| Formula | Symmetry | Functional | Result |
|---|---|---|---|
| TlBF4 | Pnma | HSE06 | high-frequency dielectric constant ε∞ 2.24; real part of the refractive index 1.50; Δn 0.004; normal-incidence reflectivity from ε∞ 0.040; electronic polarizability 6.44 Å³ per formula unit |
| Ag2PdF4 | I4/mmm | HSE06 | high-frequency dielectric constant ε∞ 2.93; real part of the refractive index 1.71; Δn 0.057; normal-incidence reflectivity from ε∞ 0.069; electronic polarizability 9.82 Å³ per formula unit |
| K2ZnSb(SH)S3 | P-1 | HSE06 | high-frequency dielectric constant ε∞ 4.01; real part of the refractive index 2.00; Δn 0.227; normal-incidence reflectivity from ε∞ 0.112; electronic polarizability 26.7 Å³ per formula unit |
| Ca2FeGaO5 | Pnma | HSE06 | high-frequency dielectric constant ε∞ 3.92; real part of the refractive index 1.98; Δn 0.083; normal-incidence reflectivity from ε∞ 0.108; electronic polarizability 13.0 Å³ per formula unit |
| Ba2EuTaO6 | R-3 | r²SCAN and HSE06 | high-frequency dielectric constant ε∞ 4.15; ionic part of the relative permittivity 32.8; real part of the refractive index 2.04; Δn 0.016; normal-incidence reflectivity from ε∞ 0.117; electronic polarizability 18.9 Å³ per formula unit |
| KPrS2 | R-3m | r²SCAN and r²SCAN+rVV10 | high-frequency dielectric constant ε∞ 4.58; ionic part of the relative permittivity 7.53; real part of the refractive index 2.14; Δn 0.288; normal-incidence reflectivity from ε∞ 0.132; electronic polarizability 14.5 Å³ per formula unit |
| Ba2AgCuS2F2 | P-4m2 | HSE06 | high-frequency dielectric constant ε∞ 4.55; real part of the refractive index 2.13; Δn 0.247; normal-incidence reflectivity from ε∞ 0.131; electronic polarizability 20.8 Å³ per formula unit |
| AgSO4·H2O | P-1 | r²SCAN and HSE06 | high-frequency dielectric constant ε∞ 3.49; ionic part of the relative permittivity 3.64; real part of the refractive index 1.87; Δn 0.315; normal-incidence reflectivity from ε∞ 0.092; electronic polarizability 10.9 Å³ per formula unit |